DFT results

We ran ωB97X-D3(BJ) on the exchange reaction Si(CH3)3(N(CH3)2) (g) + SiCl(CH3)3 (g) → SiCl(CH3)2(N(CH3)2) (g) + Si(CH3)4 (g) and found that its r(Si–C) of the reacting bond in the first reactant is 1.87 Å, its MBO of the reacting Si–C bond in reactant 1 is 1.13, its Hirshfeld charge of Si in the first reactant is 0.41 e, its length of the silicon–chlorine bond that reacts in the second reactant is 2.08 Å, its MBO(Si–Cl) for the reacting bond in the second reactant is 1.09 and its q_Hirshfeld(Si) in reactant 2 is 0.39 e.
We ran PBEsol on Hf on W's site at the 1/2⟨111⟩ screw dislocation in W (space group Im-3m) (Burgers vector 1/2⟨111⟩, line along ⟨111⟩, one defect per 8.2 Å of line) (remark: the same calculation in r2SCAN missed its lab check) and found that its defect–dislocation interaction energy, with attraction counted as positive is 0.08 eV.
We ran rev-vdW-DF2 on the reaction Ti(N(CH3)2)2Cl2* → Ti(N(CH3)2)Cl2* + N(CH3)2* on Al-terminated γ-TiAl(110) precovered with 7.3 Cl per nm² (1.37 nm² surface supercell) (remark: this method missed its lab check on clean surfaces' barriers; the surface itself rearranges; the layer rearranges into a lower form than its reference; the layer has a lower arrangement that the search missed; counts from the reactant's rearranged layer; the top may be too high, as its layer is in a higher form than the reactant's; the search may have missed a lower arrangement of the layer; may include a further rebuilding of the surface; the layer is metastable) and found that its forward activation barrier from the adsorbed reactant is 0.81 eV.
When an I atom occupying a Se lattice site (ISe) in ordered Mg0.125Zn0.875Se (space group F-43m, #216) (ordered alloy, 16e site, 4 Zn neighbours at a mean 2.47 Å) is calculated with DD-RSH-CAM + a hydrogenic model with r2SCAN's band mass (remark: this method missed its lab check), the donor level (+/0) above Ev is 3.18 eV and the donor level (+/0) below Ec is 0.02 eV.
We ran RPBE//r2SCAN+rVV10 on OH-terminated Si(111) (one OH per top Si) with 2.6 OH per nm² replaced by F (surface unit cell of 1.15 nm²) (remark: r2SCAN+rVV10 missed its lab check on level shifts) and found that its change in the vacuum level from the unmodified surface, with potentials aligned deep in the slab is 0.58 eV.
When a single platinum atom on the (211) face of molybdenum is calculated with r2SCAN+rVV10 (remark: the slab's magnetism may be an artefact), the distance to the closest Mo atom at the transition state for the easiest surface hop is 2.57 Å, the vertical distance above the clean surface's outermost atom at the saddle of the minimum-barrier hop is 1.33 Å, the QTAIM (Bader) charge at the saddle point of the lowest-barrier hop is -0.88 e and the adatom spin moment magnitude (Hirshfeld) at the lowest-barrier hopping saddle point is 0.01 μ_B.
When an O atom (bonded to 3 In and 1 Ga at 2.11 to 2.22 Å) in amorphous phase of In-Ga-Zn-O with 3:2:1 cation stoichiometry (defect-free quenched configuration #3) is calculated with r2SCAN with semicore states (remark: such values missed their lab check; a learned potential made the glass), the ¹⁷O NMR quadrupolar coupling parameter C_Q is 2.03 MHz.
When an unsupported (110) film with a thickness of 1.3 nm, made of scandium trialuminide (Al3Sc) (space group Pm-3m, #221) (9 atomic planes, Al termination on each side, ordered H adsorption on the top surface at 4.2 atoms nm⁻²) is calculated with r2SCAN, the density of states at the Fermi energy per conductor atom is 0.386 states/(eV atom).